Calculated properties

K4Na2BiP (P-6m2) was studied in r²SCAN+rVV10, where its occupation n_3p per P atom equals 4.7 and its barycentre of the filled part of the P 3p band referenced to the valence band edge Ev equals -0.70 eV.